Calculated properties

crystal, symmetry, system, functional, remark, result
(CH3)3CN-precovered Mo(321) (3.0 (CH3)3CN per nm²) with adsorbed NH2, -, 1.67 nm² cell, rev-vdW-DF2, this method missed its lab check on clean surfaces; the layer has a lower arrangement that the search missed; the search may have missed a lower arrangement of the layer; the clean surface's cell may differ in width, adsorption energy difference from the bare surface (positive if weaker) 0.20 eV
amorphous-phase ZrF4, -, "reaction ZrI2* + 2 F* → Zr vacancy + ZrF2I2(g) at a top Zr atom (originally bonded to 6 F), 1.39 nm² cell", RPBE//r2SCAN+rVV10, not checked against measurements; one site of one small amorphous model, desorption energy of the volatile etch product 0.43 eV
baddeleyite (ZrO2), -, "Pb_Zr center, net spin 1 μB at charge -1 and 0 μB at charge -2", HISS, one charge is never the lowest (negative U); such values missed their lab check, "classical (Franck-Condon) emission energy for radiative electron capture at charge -1 1.52 eV; vertical excitation energy from the defect level to the CBM, initial charge state -2 3.79 eV"
amorphous indium gallium zinc oxide with an atomic ratio of In:Ga:Zn = 2:3:1, -, hydroxyl's O at interstitial H (charge +1), LAK with a full core hole on r2SCAN geometries, such values missed their lab check; a learned potential made the glass; some sites aren't minima in HSE06; some sites include a lasting rearrangement of the glass, "centroid of the O K-edge X-ray absorption spectrum from 528 to 548 eV, broadened by 1 eV, aligned to the experimental peak of ZnO and averaged over the 3 O sites coordinated by 1 In and 2 Ga 539.97 eV; O K-edge NEXAFS centroid position (528 to 548 eV, broadened by 1 eV, energy axis calibrated on the experimental ZnO peak, mean of the 4 absorbing sites with a first coordination shell of 1 In, 1 Ga and 1 Zn) 539.40 eV; O K-edge onset shift relative to the same atom without the defect, averaged over 34 sites 2.01 eV; ΔE_onset (O K-edge XAS, same atom with defect minus without, min over 34 sites) 1.31 eV; edge-onset shift ΔE in the O K-edge absorption spectrum versus the same atom in the defect-free host, highest of 34 sites 2.67 eV; 1σ spread in the O K-edge onset shift across 34 sites 0.37 eV"
monoclinic HfO2, P2_1/c, "Ta_Hf-Si_Hf complex, charge 0, spin 1/2, about C1 symmetry, nucleus: O with 1 Si at 1.67 Å and 2 Hf at 2.11 to 2.17 Å, 1.67 Å from the atom with the most spin", DFT-HSE06, -, oxygen-17 hyperfine interaction tensor eigenvalue closest to zero -41.1 MHz; ¹⁷O HFC principal value Aii (second largest in magnitude) -41.9 MHz; principal component of A(¹⁷O) with the largest absolute value -69.4 MHz; core-polarisation term of the isotropic ¹⁷O HFCC 6.62 MHz
Al–acac bond scission Al(acac)* → Al* + acac* on the Al/Ru-terminated (110) surface of RuAl, -, acac: acetylacetonate, harmonic transition-state theory on optB88-vdW//rev-vdW-DF2, the same calculation in rev-vdW-DF2 missed its lab check on barriers; a much lower path may exist; DFT didn't follow the whole path, "log10(k1/s⁻¹), forward step, T = 200 °C -2.0; log10(k1/s⁻¹), forward step, T = 300 °C 0.3; log10(k1/s⁻¹), forward step, T = 400 °C 1.9; log10 of the reverse reaction rate per site in s⁻¹ at unit coverages and 300 °C 7.1"
isolated Co atom dissolved in a-SiO2 (OH:Si = 1:6), -, "charge 0, mean over cells' lowest sites", DFT-r2SCAN, not checked against measurements; the glass is a bond-switching model, solution energy relative to bulk Co 2.05 eV; solution energy relative to an isolated Co atom -2.58 eV
"Si(100)-(2×1), with one OH and one H on each dimer, and every OH on the same side of the row", -, "band of the Si-O stretch of O bonded to Hf and Si (mixed with the symmetric Hf-O stretch of O bonded to Hf and Si; the higher in wavenumber of 2 such; one mode per cell) at the reacting site after the step O-H* + O-HfCl3* → (O)2HfCl2* + HCl (earlier: HfCl4 binds at O-H and loses Cl as HCl), 1.2 nm² cell", DFT-PBEsol, not checked against measurements; the product may have lower forms, out-of-plane IR intensity per cell 280 km/mol
amorphous indium gallium zinc oxide with an atomic ratio of In:Ga:Zn = 3:2:1, -, "Zn atom (neighbours O at 2.01, 2.02, 2.04, 2.15 and 2.22 Å; nearest metal Ga at 2.96 Å; 3.84 Å from the defect) at an O vacancy (charge +2; the missing O was bonded to 1 In and 2 Ga; nearest metals Ga at 1.7 Å, In at 2.3 Å, Ga at 2.9 Å, Ga at 3.0 Å and In at 3.5 Å)", HSE06 on r2SCAN geometries, such values missed their lab check; a learned potential made the glass, C_Q(⁶⁷Zn) 19.5 MHz; EFG tensor asymmetry 0.81
gaseous GeH3F, -, name: fluorogermane, binary-encounter-Bethe (BEB) theory on G0W0 levels//ωB97X-D3(BJ), not checked against measurements, 200 eV total electron ionisation (EI) cross-section 4.30 Å²; 500 eV total electron ionisation (EI) cross-section 2.60 Å²; 1000 eV total electron ionisation (EI) cross-section 1.59 Å²
"Ge(100)-(2×1):H,OH with one of each on every dimer and all OH along the same edge of the row", -, "Zn atom (in C2H5Zn; bonded to C, and to 2 O of the surface) of the adsorbed product of the step O-H* + ZnEt2 → O-ZnEt* + C2H6, coverage 0.78 per nm²", PBEsol ΔSCF on r2SCAN+rVV10 geometries, not checked against measurements; the product may have lower forms, Zn 2p3/2 CLS relative to Zn with 2 C neighbors in gaseous Zn(C2H5)2 -1.82 eV
polar orthorhombic (Pca21) Hf0.25Zr0.75O2 with Ti on 6.25% of the cation sites, -, "stress-free, one quasi-random Zr23Hf7Ti2O64 cell, uniform polarization reversal with the polar and spacer layers swapping roles", r2SCAN+rVV10, this method missed its lab check; another path to the same state is lower; real films switch at far lower fields, "Ec,int from the path's maximum slope, forward direction 13.2 MV/cm; homogeneous-switching coercive field from the path's steepest slope, backward 13.4 MV/cm"
nitrided SiO2 layer on the basal faces of 4H-SiC, -, O atom (bonded to 2 Si at 1.64 to 1.65 Å with an angle of 133°; 1.5 Å from the defect's centre; 0.9 Å into the amorphous SiO2 from the interface at the Si face (0001) of 4H-SiC) at an O vacancy with added H (charge -1; 1.6 Å into the amorphous SiO2 from the interface at the Si face (0001) of 4H-SiC) in a stack, r2SCAN ΔSCF on HSE06 geometries, atoms' shifts narrowly missed their lab check; one small model of the interface; a lower structure may be missing, ΔEB(O 1s) referenced to the average line position inside the a-SiO2 layer without the defect -1.29 eV
reaction AlCl3* → AlCl2* + Cl* on Al-terminated θ-CuAl2(001) precovered with 3.8 (Cp) per nm², -, 1.83 nm² cell, r2SCAN+rVV10//rev-vdW-DF2, "the same calculation in rev-vdW-DF2 missed its lab check on clean surfaces' barriers; the surface itself rearranges; the layer rearranges into a higher form than its reference, and a lower one may exist; the search may have missed a lower arrangement of the layer; only an estimate, as no saddle converged", "intrinsic activation energy of the surface step, from the adsorbed reactant 1.50 eV"
"Si-substituted Pca2₁ Hf0.75Zr0.25O2, 3.12% of cation sites", -, "stress-free, one quasi-random Hf23Zr8SiO64 cell, single domain, axis 1 the long one and 3 along the polarization as counted from fluorite", r2SCAN+rVV10, not checked against measurements, elastic tensor component C44 83 GPa; elastic tensor component C55 79 GPa; elastic tensor component C66 113 GPa
a-GaZnO (Ga:Zn = 1:5), -, "O atom (neighbours Ga at 1.79 Å (which has 4 O), Zn at 1.89 Å (3 O), Zn at 1.97 Å (4 O); 3.08 Å from the defect) at an O vacancy holding one H (charge 0; as H on metal; the missing O was bonded to 4 Zn; nearest metals Zn at 1.9 Å, Zn at 2.0 Å, Zn at 2.1 Å, Zn at 2.4 Å and Zn at 3.6 Å)", LAK on r2SCAN geometries, a learned potential made the glass; this form is never the stable one in HSE06, s-orbital spin population in the atom's PAW sphere 0.005 electrons; p component of the local spin magnetization in the PAW sphere 0.053 electrons